{"compound": "tetragonal rutile SnO2", "system": "Sb at the Sn position paired with a Sn monovacancy, charge -3, atom: O with 2 Sn at 1.92 to 1.95 Å, 2.2 Å from the defect", "method": "r2SCAN ΔSCF", "remark": "such values missed their lab check", "core-level O 1s binding-energy shift (relative to the perfect crystal) [eV]": -2.62, "initial-state part of the O 1s shift (relative to the perfect crystal) [eV]": -2.68, "final-state (screening) part of the O 1s shift (relative to the perfect crystal) [eV]": 0.06}
{"compound": "SiO2 on Si(001) (model 2)", "system": "O atom (bonded to 2 Si at 1.61 to 1.62 Å with an angle of 135°; 3.0 Å from the defect's centre; 3.1 Å into the amorphous SiO2 from the interface) at an O vacancy with added 2 F (charge 0; 0.4 Å into the amorphous SiO2 from the interface) in a stack", "method": "r2SCAN ΔSCF on HSE06 geometries", "remark": "atoms' shifts narrowly missed their lab check; one small model of the interface", "core-level O 1s binding-energy shift (relative to the mean line inside the amorphous SiO2 without the defect) [eV]": 0.18}
{"compound": "Ir(111)-(2×2) with 0.25 ML of O in fcc sites", "system": "O atom (in OH; bonded to H, and to Ir of the surface; accepting an H bond from O) of reacted H2O2 (split into 2 × OH (on Ir)), adsorption density 0.98 nm⁻²", "method": "PBEsol ΔSCF on r2SCAN+rVV10 geometries", "remark": "not checked against measurements; other products may be lower", "core-level O 1s binding-energy shift (relative to O bonded to H and O in gaseous H2O2, after adding the adsorbate-free surface's work function) [eV]": -4.90}
{"compound": "HfZrO4", "space_group": "Pc, monoclinic", "system": "Al at the Zr position paired with Al at the Zr position, polar orthorhombic phase, Hf and Zr in alternate (001) planes, charge -2, atom: O with 1 Al at 1.85 Å and 2 Hf at 2.01 to 2.13 Å, 1.8 Å from the defect", "method": "PBEsol ΔSCF on r2SCAN geometries", "remark": "such values missed their lab check", "core-level O 1s binding-energy shift (relative to the same site in the perfect crystal) [eV]": -1.00, "core-level O 1s binding-energy shift (relative to the mean over O's sites in the perfect crystal) [eV]": -0.78}
{"compound": "OH-terminated amorphous InGaZnO4 (6.9 OH nm⁻²)", "system": "O atom (bonded to H and C, and to Ga of the surface; donating an H bond to O) of intact adsorbed iPrOH, adsorption density 0.86 nm⁻²", "method": "PBEsol ΔSCF on r2SCAN+rVV10 geometries", "remark": "not checked against measurements; one small patch, and a learned potential made the glass; the surface is metastable, as it has a lower form", "core-level O 1s binding-energy shift (relative to O bonded to H and C in gaseous iPrOH) [eV]": -0.77}
{"compound": "non-crystalline In-Zn oxide of metal composition In:Zn = 2:1", "system": "O atom (neighbours Zn at 1.96 Å (which has 4 O), In at 2.12 Å (4 O), In at 2.19 Å (6 O), In at 2.56 Å (6 O); 2.78 Å from the defect) at an O vacancy holding one H (charge +1; as H on metal; the missing O was bonded to 3 In; nearest metals In at 1.8 Å, In at 2.1 Å, In at 3.5 Å, In at 3.6 Å and In at 3.6 Å)", "method": "r2SCAN ΔSCF", "remark": "not checked against measurements; a learned potential made the glass; includes a lasting rearrangement of the glass; without the cell's charged background, about 0.2 eV higher per unit of positive charge", "core-level O 1s binding-energy shift (relative to its element's mean in the defect-free film) [eV]": -0.05}
{"compound": "bare (0001)-oriented slab of hexagonal La2O3", "system": "O atom (in ClMoO2; bonded to Mo, and to La of the surface; one of 2 alike) of the adsorbed product of the step MoO2Cl2 → MoO2Cl* + Cl*, adsorption density 0.83 nm⁻²", "method": "HSE06 ΔSCF on r2SCAN+rVV10 geometries", "remark": "not checked against measurements; the product may have lower forms; a little less sure, as it converged slowly", "core-level O 1s binding-energy shift (relative to O bonded to Mo in gaseous MoO2Cl2) [eV]": -4.10}
{"compound": "amorphous HfO2 sandwiched between TiN(001) electrodes with 5.2 additional O atoms/nm²", "system": "O atom (bonded to 1 Ti at 1.90 Å and 2 Hf at 1.98 to 2.38 Å; 3.0 Å from the defect's centre; 2.3 Å into the amorphous HfO2 from the electrode's outer plane) at interstitial Cl (2.3 Å into the amorphous HfO2 from the electrode's outer plane) in a stack", "method": "LAK ΔSCF on r2SCAN geometries", "remark": "atoms' shifts narrowly missed their lab check; one small model of the interface; the stack has a lower, rebuilt form; includes a wider rearrangement of the stack; the shift's zero is unsure by a few tenths of an eV", "core-level O 1s binding-energy shift (relative to the mean line 3 to 5.5 Å from the metal in the amorphous HfO2 without the defect) [eV]": -0.35}
{"compound": "low quartz (SiO2)", "system": "Mg at the Si position paired with S at the O position, charge -2, atom: O with 1 Si at 1.56 Å and 1 Mg at 1.89 Å, 1.9 Å from the defect", "method": "PBEsol ΔSCF on r2SCAN geometries", "remark": "such values missed their lab check", "core-level O 1s binding-energy shift (relative to the perfect crystal) [eV]": -4.10}
{"compound": "La-doped HfO2/SiO2 gate stack on Si(001)", "system": "O atom (bonded to 1 Si at 1.61 Å and 2 Hf at 2.10 to 2.55 Å; 1.0 Å into the amorphous HfO2 from the SiO2/HfO2 interface nearest the channel's upper face) in a stack", "method": "HSE06 ΔSCF", "remark": "atoms' shifts narrowly missed their lab check; one small model of the interface; includes this model's interface dipole", "core-level O 1s binding-energy shift (relative to the mean line inside the amorphous SiO2 on the channel's upper face) [eV]": -1.06}
{"compound": "orthorhombic Hf0.5Zr0.5O2 MIM structure (W(001) electrodes, O excess of 6.0 atoms/nm²)", "system": "O atom (bonded to 1 Al at 1.82 Å, 1 W at 2.13 Å and 1 Zr at 2.18 Å; bonded to the added Al; 2.0 Å into the orthorhombic Hf0.5Zr0.5O2 from the electrode's outer plane that the polarization points towards) at Al on Zr's site (3.1 Å into the orthorhombic Hf0.5Zr0.5O2 from the electrode's outer plane that the polarization points towards) in a stack", "method": "PBEsol ΔSCF on r2SCAN geometries", "remark": "atoms' shifts narrowly missed their lab check; one small model of the interface; the stack has a lower, rebuilt form; the shift's zero is unsure by a few tenths of an eV", "core-level O 1s binding-energy shift (relative to the mean line 3 to 5.5 Å from the metal in the orthorhombic Hf0.5Zr0.5O2 without the defect) [eV]": -0.60, "initial-state part of the O 1s shift (relative to the mean line 3 to 5.5 Å from the metal in the orthorhombic Hf0.5Zr0.5O2 without the defect) [eV]": -0.31, "final-state (screening) part of the O 1s shift (relative to the mean line 3 to 5.5 Å from the metal in the orthorhombic Hf0.5Zr0.5O2 without the defect) [eV]": -0.29}
{"compound": "a-In–Ga–Zn–O with cation ratio In:Ga:Zn = 1:1:2", "system": "O atom (of a hydroxyl; neighbours Zn at 2.03 Å (which has 4 O), Zn at 2.17 Å (3 O), In at 2.22 Å (6 O); H at 0.971 Å; 0.97 Å from the defect) at interstitial H (charge -1; as a hydroxyl; nearest metals Zn at 2.3 Å, Zn at 2.4 Å, In at 2.5 Å, Zn at 2.8 Å and Zn at 3.1 Å)", "method": "r2SCAN ΔSCF", "remark": "a learned potential made the glass; metals trap two of the electrons, and in HSE06 such forms are almost never as stable as charge +1; without the cell's charged background, about 0.2 eV higher per unit of positive charge", "core-level O 1s binding-energy shift (relative to its element's mean in the defect-free film) [eV]": 1.05}
{"compound": "pristine bixbyite-type Y2O3(111)", "system": "O atom (in ClMoO2; bonded to Mo) of reacted MoO2Cl2 (split into ClMoO2 (on O and Y) and Cl (on Y)), adsorption density 0.52 nm⁻²", "method": "HSE06 ΔSCF on r2SCAN+rVV10 geometries", "remark": "not checked against measurements; other products may be lower", "core-level O 1s binding-energy shift (relative to O bonded to Mo in gaseous MoO2Cl2) [eV]": -2.80}
{"compound": "amorphous Al2O3 film on a monolayer of WSe2", "system": "O atom (bonded to 2 Al at 1.68 Å with an angle of 119°; 2.0 Å into the amorphous Al2O3 from the interface) in a stack", "method": "HSE06 ΔSCF on HSE06+D3(BJ) geometries", "remark": "atoms' shifts narrowly missed their lab check; one small model of the interface", "core-level O 1s binding-energy shift (relative to the mean line inside the amorphous Al2O3) [eV]": -0.68}
{"compound": "sapphire (Al2O3)", "system": "Ag at the Al position, charge -2, atom: O with 3 Al at 1.77 to 1.86 Å and 1 Ag at 2.08 Å, 2.1 Å from the defect", "method": "PBEsol ΔSCF on r2SCAN geometries", "remark": "such values missed their lab check", "core-level O 1s binding-energy shift (relative to the perfect crystal) [eV]": -1.49}
{"compound": "a-In–Ga–Zn–O with cation ratio In:Ga:Zn = 4:1:1", "system": "O atom (of a hydroxyl; neighbours In at 2.20 Å (which has 6 O), Zn at 2.23 Å (4 O), In at 2.33 Å (6 O); H at 0.974 Å; 0.97 Å from the defect) at interstitial H (charge +1; as a hydroxyl; nearest metals In at 2.6 Å, Zn at 2.6 Å, In at 2.7 Å, In at 2.8 Å and Ga at 3.2 Å)", "method": "HSE06 ΔSCF on r2SCAN geometries", "remark": "a learned potential made the glass; without the cell's charged background, about 0.2 eV higher per unit of positive charge", "core-level O 1s binding-energy shift (relative to its element's mean in the defect-free film) [eV]": 2.11}
{"compound": "amorphous InGa3Zn2O8 with an amorphous Al2O3 overlayer", "system": "O atom (bonded to 1 H at 0.99 Å, 1 Al at 1.83 Å and 1 Ga at 1.96 Å; bonded to the added H; at the interface) at an O vacancy with added 2 H (charge +4; 0.7 Å into the amorphous InGa3Zn2O8 from the interface) in a stack", "method": "HSE06 ΔSCF", "remark": "atoms' shifts narrowly missed their lab check; one small model of the interface; includes a wider rearrangement of the stack; the passivant doesn't stay bonded at the defect", "core-level O 1s binding-energy shift (relative to the same atom without the defect) [eV]": 3.27}
{"compound": "non-crystalline In-Zn oxide of metal composition In:Zn = 1:3", "system": "O atom (of a hydroxyl; neighbours Zn at 2.05 Å (which has 4 O), In at 2.21 Å (6 O), Zn at 2.25 Å (5 O); H at 0.989 Å; 0.99 Å from the defect) at interstitial H (charge -1; as a hydroxyl; nearest metals Zn at 2.0 Å, Zn at 2.2 Å, Zn at 2.6 Å, In at 2.6 Å and Zn at 2.7 Å)", "method": "HSE06 ΔSCF on r2SCAN geometries", "remark": "a learned potential made the glass; it may ionize in a larger cell; metals trap two of the electrons, and in HSE06 such forms are almost never as stable as charge +1; without the cell's charged background, about 0.2 eV higher per unit of positive charge", "core-level O 1s binding-energy shift (relative to its element's mean in the defect-free film) [eV]": 0.49}
{"compound": "clean (10-10) surface of AlN", "system": "O atom (bonded to H and C, and to Al of the surface) of intact adsorbed MeOH, adsorption density 1.08 nm⁻²", "method": "HSE06 ΔSCF on r2SCAN+rVV10 geometries", "remark": "not checked against measurements; at best metastable, as a reacted form is lower", "core-level O 1s binding-energy shift (relative to O bonded to H and C in gaseous MeOH) [eV]": 0.78}
{"compound": "amorphous Al2O3 on amorphous InGaZn4O7", "system": "O atom (bonded to 4 Zn at 1.94 to 2.03 Å; 1.8 Å into the amorphous InGaZn4O7 from the interface) in a stack", "method": "r2SCAN ΔSCF on HSE06 geometries", "remark": "atoms' shifts narrowly missed their lab check; one small model of the interface", "core-level O 1s binding-energy shift (relative to the mean line inside the amorphous InGaZn4O7) [eV]": 1.01}
{"compound": "4H-SiC(0001), with one H on each top Si atom", "system": "O atom (in OH; bonded to H, and to Si of the surface) of reacted atomic O (turned into OH (with H from the slab, on Si)), coverage 1.02 per nm²", "method": "PBEsol ΔSCF on r2SCAN+rVV10 geometries", "remark": "not checked against measurements; other products may be lower", "core-level O 1s binding-energy shift (relative to O bonded to 2 H in gaseous H2O) [eV]": -2.61}
{"compound": "rutile TiO2", "space_group": "P42/mnm", "system": "Zn on Ti's site, charge 0, atom: O with 1 O at 1.48 Å and 3 Ti at 2.08 to 2.22 Å, 4.3 Å from the defect", "method": "HSE06 ΔSCF on r2SCAN geometries", "remark": "such values missed their lab check", "core-level O 1s binding-energy shift (relative to the perfect crystal) [eV]": 2.73}
{"compound": "a-In–Ga–Zn–O with cation ratio In:Ga:Zn = 10:1:1", "system": "O atom (neighbours Ga at 1.87 Å (which has 4 O), In at 2.11 Å (4 O), In at 2.15 Å (5 O); 2.5 Å from the defect) at an O vacancy (charge 0; the missing O was bonded to 3 In; nearest metals In at 1.8 Å, In at 2.3 Å, In at 2.3 Å, In at 3.1 Å and In at 3.6 Å)", "method": "LAK ΔSCF on r2SCAN geometries", "remark": "not checked against measurements; a learned potential made the glass; it may ionize in a larger cell", "core-level O 1s binding-energy shift (relative to its element's mean in the defect-free film) [eV]": 0.35}
{"compound": "a-In–Ga–Zn–O with cation ratio In:Ga:Zn = 1:3:6", "system": "O atom (of a hydroxyl; neighbours Zn at 1.99 Å (which has 5 O), Zn at 2.00 Å (5 O), Ga at 2.21 Å (5 O); H at 0.989 Å; 0.99 Å from the defect) at interstitial H (charge -1; as a hydroxyl; nearest metals Zn at 2.4 Å, Zn at 2.4 Å, Zn at 2.6 Å, Ga at 2.7 Å and Ga at 2.8 Å)", "method": "HSE06 ΔSCF on r2SCAN geometries", "remark": "a learned potential made the glass; metals trap two of the electrons, and in HSE06 such forms are almost never as stable as charge +1; includes a lasting rearrangement of the glass; without the cell's charged background, about 0.2 eV higher per unit of positive charge", "core-level O 1s binding-energy shift (relative to its element's mean in the defect-free film) [eV]": 0.45}